single H trapped at an O vacancy in amorphous Ga–Zn–O with an Ga:Zn cation ratio of 5:1, averaged across sites by HSE06 + transition-state theory with r²SCAN prefactors (remark: a learned potential made the glass; not checked against measurements) -> log10 of the lowest-barrier hop's rate per second (charge +1, from H on metal to a hydroxyl, at 100 °C) -2.6, log10 of the lowest-barrier hop's rate per second (charge +1, from H on metal to a hydroxyl, at 250 °C) 1.8, log10 of the lowest-barrier hop's rate per second (charge +1, from H on metal to a hydroxyl, at 400 °C) 4.4
Si(SiH$_3$)(OH)$_2$-H in aqueous solution, reactant state, dash marks the bond to be attacked by ωB97M-V/SMD//B3LYP-D4 -> Si-H Wiberg bond order (bond to the leaving group) 0.87, intrinsic atomic orbital charge on the central Si 1.24 e, intrinsic atomic orbital charge on the leaving H -0.21 e, HOMO energy -10.141 eV, LUMO energy (may be a diffuse state) 0.832 eV
rearranged form of bare β-Si3N4(0001), after replacing 2 N by 3 O at 5.3 places per nm², reaction 2 N(surface) + 3 H2O(g) → 3 O(surface) + 2 NH3(g), 1.50 nm² supercell by HSE06//r²SCAN+rVV10 (remark: not checked against measurements; a rebuilt layer, which a real surface needn't reach; its edge-sharing tetrahedra may be unusually reactive; the slab may be too thin) -> mean reaction energy (from zero up to this coverage) -4.99 eV, mean reaction energy (from 4.0 per nm² up to this coverage) -3.99 eV
amorphous 1:3:6 indium-gallium-zinc oxide, Zn atom (bonded to 3 O; to 4 O without the defect; 2.29 Å from the defect) at an O vacancy holding one H (charge +1; as H on metal; the missing O was bonded to 1 In, 1 Ga and 1 Zn; nearest metals Ga at 2.0 Å, Zn at 2.3 Å, In at 2.7 Å, Zn at 3.3 Å and Zn at 3.5 Å) by r²SCAN (remark: not checked against measurements; a learned potential made the glass; includes a lasting rearrangement of the glass; without the cell's charged background, about 0.2 eV higher per unit of positive charge; with the core hole its sign may differ) -> initial-state Zn 1s binding-energy shift (relative to its element's mean in the defect-free film) 0.97 eV, initial-state Zn 1s binding-energy shift (relative to the same atom without the defect) 0.88 eV
N on O's site in amorphous In-Ga-Zn oxide (In:Ga:Zn = 5:1:3), at an O site originally bonded to Zn at 1.91 Å, Zn at 1.98 Å, In at 2.16 Å, In at 2.23 Å by DD-PBE0 (remark: a learned potential made the glass; not checked against measurements, and a related check on crystals missed; a single hole may be bound too weakly; one site in one model) -> effective correlation energy U -0.67 eV
amorphous 2:1:2 indium-gallium-zinc oxide, O atom (bonded to 1 Ga and 3 Zn; 3.85 Å from the defect) at an O vacancy holding one H (charge -1; as H on metal; the missing O was bonded to 1 In, 1 Ga and 1 Zn; nearest metals Ga at 1.8 Å, Zn at 2.0 Å, In at 2.5 Å, Zn at 3.0 Å and Zn at 3.3 Å) by r²SCAN (remark: not checked against measurements; a learned potential made the glass; it may ionize in a larger cell; metals trap two of the electrons, and in HSE06 such forms are almost never as stable as charge +1; includes a lasting rearrangement of the glass; without the cell's charged background, about 0.2 eV higher per unit of positive charge; with the core hole its sign may differ) -> initial-state O 1s binding-energy shift (relative to its element's mean in the defect-free film) 0.33 eV, initial-state O 1s binding-energy shift (relative to the same atom without the defect) -0.02 eV
amorphous 4:2:3 indium-gallium-zinc oxide, O atom (bonded to 1 Ga and 2 Zn; to 1 In, 1 Ga and 1 Zn without the defect; 1.48 Å from the defect) at interstitial H (charge -1; as a hydroxyl; nearest metals Zn at 2.4 Å, Zn at 2.6 Å, Ga at 2.7 Å, In at 2.8 Å and In at 2.8 Å) by r²SCAN (remark: such values missed their lab check; a learned potential made the glass; metals trap two of the electrons, and in HSE06 such forms are almost never as stable as charge +1) -> quadrupole coupling C_Q of ¹⁷O 3.90 MHz, field-gradient asymmetry η 0.50
the reaction SiClI3* → SiI3* + Cl* on Si-terminated PtSi(011) (axes b < a < c) by r²SCAN+rVV10//rev-vdW-DF2 (remark: not checked against measurements; a pose with a barely broken bond is lower) -> reaction energy (each species adsorbed separately) -1.84 eV
gas-phase reaction TiCl3Br → TiCl2Br + Cl by CCSD(T)//PBE0-D3(BJ) -> bond dissociation enthalpy at 298 K 375.1 kJ/mol
conversion of adsorbed Sc(C$_2$H$_5$)Br$_2$ and adsorbed hydrogen into adsorbed ScBr$_2$ and adsorbed C$_2$H$_6$ on Al/Sc-terminated Al$_3$Sc(111) by RPBE//rev-vdW-DF2 (remark: the saddle is only one stage's, and another may be higher; DFT didn't follow the whole path) -> activation barrier from the separately adsorbed reactants 0.65 eV
an O vacancy with added 2 F near the interface of amorphous Al2O3 on amorphous In3GaZn2O8, 0.6 Å into the amorphous In3GaZn2O8 from interface 2 by HISS (remark: one site in one model; a lower structure may be missing; not checked against measurements) -> passivation reaction energy (negative if exothermic) exchanging atoms with F2 molecules (Fermi level at mid-gap of amorphous In3GaZn2O8) -6.11 eV, passivation reaction energy (negative if exothermic) from 2 HF, releasing H2 (Fermi level at mid-gap of amorphous In3GaZn2O8) -0.03 eV
H at the Σ3 symmetric tilt boundary with (112) boundary plane and [1$\bar{1}$0] tilt axis in fcc Rh, solute concentration at the boundary of 1 atom/0.71 nm² by r²SCAN (remark: this method missed its lab check) -> segregation energy from an interstitial site in bulk Rh (negative if bound) (most stable site) -0.29 eV
MoSi$_2$(10$\bar{1}$1) surface reaction C$_2$H$_2$* → CHC* + H* (hexagonal crystal structure, Si-terminated slab) by rev-vdW-DF2 (remark: not checked against measurements) -> reaction energy (each species adsorbed separately) 0.09 eV
gas-phase dissociation RuCp2 → RuCp + Cp by ωB97M-V//ωB97X-D3(BJ) (remark: not checked against measurements) -> bond dissociation energy at 0 K 5.85 eV
wurtzite GaN with a V_Ga–O_N pair at the 180° (21$\bar{3}$0) domain boundary, kinked IDB*, kink spacing 2½ cells, migrating by kink motion, charge state -2, defect at fractional coordinates (0.333, 0.667, 0) and (-0.333, 0.333, 0) of the nonpolar parent cell, one defect per 87 Å² of wall by r²SCAN+rVV10 -> shortest bond of O (at its best place at the wall) 1.86 Å, Bader charge of O (at its best place at the wall) -1.33 e, shortest bond of O (in its preferred domain) 1.87 Å, Bader charge of O (in its preferred domain) -1.33 e
a-Al$_2$O$_3$ with a surface OH coverage of 7.2 per nm², reaction O-H* + Mo(MeCp)(CO)2(NO) → O-Mo(CO)2(NO)* + MeCpH (Mo(MeCp)(CO)2(NO) = dicarbonyl(methylcyclopentadienyl)(nitrosyl)molybdenum), 1.11 nm² surface unit cell, gas-phase pressure of 10 Pa by transition-state theory on ωB97M-V//r²SCAN+rVV10 (remark: r2SCAN+rVV10 missed its lab check on sticking probabilities; a higher saddle may lie on the way; crowded by its periodic images; one patch of a glass that a learned potential made; the slab has a lower form; with estimated vibrations) -> Arrhenius activation energy of the reaction from the adsorbed state (250 °C) 1.77 eV, log10 of the rate constant of the reaction from the adsorbed state in s⁻¹ (250 °C) -4.7, log10 of the reverse rate constant in s⁻¹ (250 °C) 9.5, log10 of the reaction probability per collision (250 °C) -12.2